First-principles data

LDA run on SnGeSSe (No. 156) finished: K_0 = 32 GPa
GGA-PBE run on K4PtNiH4 (P4/mmm) finished: K_0 = 18 GPa
PET-MAD-S 1.6 (machine-learned potential) run on Cs3RbF4 (Cmmm) finished: K_0 = 25 GPa
GFN1-xTB (tight binding) run on Ga3PAs2 (No. 156) finished: K_0 = 61 GPa
SevenNet-l3i5+D3(BJ) (machine-learned potential) run on 4H-zinc monosulfide (No. 186), initialized in form 1 of P63mc finished: K_0 = 76 GPa; vs measured: ZnS (cubic, F-43m): bulk modulus = 78 GPa (polycrystal, 293 K)
PET-OMAD-S+D3(BJ) (machine-learned potential) run on CdBrI (No. 115) finished: K_0 = 19 GPa
MACE-MPA-0 (machine-learned potential) run on Sn2GeSiO8 (No. 35) finished: K_0 = 200 GPa
WC run on In2PAs (P3m1) finished: K_0 = 62 GPa